Within DFT (r2SCAN), RaSi2P2 (P42mc) is found to have a computed smallest same-k valence-to-conduction gap with SOC of 1.31 eV.
Within DFT (r2SCAN), PbHgTc2O8 (R-3m) is found to have a computed smallest same-k valence-to-conduction gap with SOC of 0.79 eV.
Within r2SCAN+rVV10, PbSn2Cl6 (P21/c) is found to have a computed smallest same-k valence-to-conduction gap with SOC of 2.65 eV.
C11H18INO (P-1) was studied in r2SCAN+rVV10, where its computed smallest same-k valence-to-conduction gap with SOC equals 3.75 eV.
KTl2CaCl5 (Cmc2_1) was studied in r2SCAN+rVV10, where its computed smallest same-k valence-to-conduction gap with SOC equals 3.49 eV.
KAgHg2Cl6 (C2/c) was studied in r2SCAN+rVV10, where its computed smallest same-k valence-to-conduction gap with SOC equals 2.09 eV.
Tl2Cd2UO6 (C2/m) was studied in DFT (r2SCAN), where its computed smallest same-k valence-to-conduction gap with SOC equals 1.42 eV.
Sr2MgTe3 (Pnma) was studied in r2SCAN+rVV10, where its computed smallest same-k valence-to-conduction gap with SOC equals 1.88 eV.
Bi4O4Se3 (Amm2) was studied in DFT (r2SCAN), where its computed smallest same-k valence-to-conduction gap with SOC equals 0.49 eV.
C18H22Br4Hg2S2 (P-1) was studied in r2SCAN+rVV10, where its computed smallest same-k valence-to-conduction gap with SOC equals 3.15 eV.
Within r2SCAN+rVV10, K2Ca3I8 (C2/m) is found to have a computed smallest same-k valence-to-conduction gap with SOC of 4.17 eV.
Ac2BiScS6 (P2_1/c) was studied in r2SCAN+rVV10, where its computed smallest same-k valence-to-conduction gap with SOC equals 1.81 eV.
Within DFT (r2SCAN), Li2PbCeSe4 (P2/m) is found to have a computed smallest same-k valence-to-conduction gap with SOC of 0.27 eV.
Within DFT (r2SCAN), RaZrO3 (Pm-3m) is found to have a computed smallest same-k valence-to-conduction gap with SOC of 3.72 eV.
Within r2SCAN+rVV10, Cs3Sn2Br3Cl4 (Immm) is found to have a computed smallest same-k valence-to-conduction gap with SOC of 0.93 eV.
β-TlReO4 was studied in DFT (r2SCAN), where its computed smallest same-k valence-to-conduction gap with SOC equals 3.46 eV.